Simulation summary

* tetragonal SrCo2As2 (I4/mmm): GGA-PBE net moment 0.2 μB per atom
* TiGeSi2C2Sn2 (P3m1): r2SCAN meta-GGA net moment 0.3 μB per atom
* orthorhombic PbCrO4 (Cmmm): DFT-LDA net moment 0.3 μB per atom
* cubic Fe (111) (Im-3m), 12.7 Å film: DFT-LDA net moment 1.9 μB per atom
* orthorhombic CoNiCu (010) (Imm2), 7.2 Å film: r2SCAN meta-GGA net moment 0.8 μB per atom
* MgTiAgTl, (110) film, about 10 Å thick, with Pb for the outermost Tl: optB88-vdW net moment 0.0 μB per atom
* CoIr2 (P-3m1), (0001) surface, 12.7 Å film: GGA-PBEsol (remark: doubtful) net moment 0.6 μB per atom
* trigonal Fe2PtNi9 (P-3m1): PW91 net moment 1.0 μB per atom
* FeB-type MnB (Pnma), (001) surface, 4.1 Å film: vdW-DF-C09 (remark: doubtful) net moment 0.5 μB per atom
* orthorhombic Co4Cu (001) (Immm), 12.2 Å film: r2SCAN meta-GGA net moment 1.4 μB per atom
* CoFe, (110) film, about 8 Å thick, with Pt for the outermost Fe: DFT-LDA net moment 1.6 μB per atom
* VPtSi (F-43m): RPBE net moment 0.3 μB per atom